{"compound": "UAcCs2S4", "space_group": "P2/m, #10", "method": "r2SCAN+rVV10", "average volume per atom [Å³ per atom]": 32.6}
{"compound": "C10H7BrN2", "space_group": "P21/c, #14", "method": "r2SCAN+rVV10", "effective mass of electrons [m_0]": 3.00}
{"compound": "Sn2AgSb", "space_group": "R-3m, #166", "method": "r2SCAN+rVV10", "bare plasma frequency ω_pl [eV]": 7.11, "square root of the mean-square Fermi velocity [×10⁵ m/s]": 11.3, "interconnect figure of merit ρλ [×10⁻¹⁶ Ω m²]": 11.8, "smallest intraband plasma frequency [eV]": 6.92, "max. plasma freq. [eV]": 7.48, "resistivity scaling figure of merit ρλ for the best axis [×10⁻¹⁶ Ω m²]": 11.0}
{"compound": "YLi3Br6", "space_group": "C2, #5", "method": "r2SCAN+rVV10", "⟨V_Bader⟩(Li) [Å3]": 3.9, "⟨V_Bader⟩(Y) [Å3]": 14.5, "⟨V_Bader⟩(Br) [Å3]": 38.1}
{"compound": "CoTiAs", "space_group": "Pnma, #62", "method": "DFT (r2SCAN)", "interband ε_2 at 3 eV": 14, "interband ε_2 at 5 eV": 8.7}
{"compound": "Mn21Si2C6", "space_group": "R3, #146", "method": "DFT (r2SCAN)", "electronic DOS at the Fermi energy [per eV per atom]": 0.52}
{"compound": "SnMgY2N", "space_group": "P4/mmm, #123", "method": "DFT (r2SCAN)", "Fermi-level density of states g(E_F) in the presence of SOC [per eV per atom]": 0.38}
{"compound": "La3SbI3", "space_group": "I4132, #214", "method": "r2SCAN+rVV10", "electronic DOS at the Fermi energy [per eV per atom]": 0.58}
{"compound": "Zn5Au6Mn", "space_group": "P2/m, #10", "method": "DFT (r2SCAN)", "Mn-projected spin moment magnitude from a calculation with spin-orbit coupling [μ_B]": 4.18}
{"compound": "MgLa2CSb", "space_group": "P4/mmm, #123", "method": "DFT (r2SCAN)", "Re(ε) at 633 nm": 7.8, "ε_2 at 633 nm": 7.6}
{"compound": "Zn2CuSc3", "space_group": "P4/mmm, #123", "method": "DFT (r2SCAN)", "electric field gradient (EFG) V_zz at copper nuclei [×10²¹ V/m²]": -0.06, "electric field gradient asymmetry η at the copper nucleus": 0.00, "modulus of the copper nuclear quadrupole coupling e²Qq/h [MHz]": 0.344, "highest nuclear quadrupole resonance frequency of copper [MHz]": 0.172, "electric field gradient (EFG) V_zz at zinc nuclei [×10²¹ V/m²]": -0.12, "electric field gradient asymmetry η at the zinc nucleus": 0.00}
{"compound": "Ta4Mo", "space_group": "I4/mmm", "method": "DFT (r2SCAN)", "⟨q_Bader⟩(Ta) [e]": 0.15, "⟨q_Bader⟩(Mo) [e]": -0.58}
{"compound": "GaWTi2", "space_group": "P4/mmm, #123", "method": "DFT (r2SCAN)", "absorption cross section per particle volume (C_abs/V) for a small sphere immersed in water, 400 to 700 nm [μm²/μm³]": 10, "absorption cross section per particle volume (C_abs/V) for a small sphere immersed in water, 700 to 1350 nm [μm²/μm³]": 4.1}
{"compound": "SrAl2SiS6", "space_group": "C2/c", "method": "r2SCAN+rVV10", "effective mass of electrons [m_0]": 1.10}
{"compound": "VMnNaSe3", "space_group": "P21/m, #11", "method": "DFT (r2SCAN)", "formation enthalpy [eV/atom]": -1.05}
{"compound": "hexagonal NiMg2", "space_group": "P6222, #180", "method": "DFT (r2SCAN)", "reflectivity for light of wavelength 450 nm [%]": 67, "reflectivity for light of wavelength 550 nm [%]": 56, "reflectivity for light of wavelength 633 nm [%]": 54, "reflectivity for light of wavelength 650 nm [%]": 55}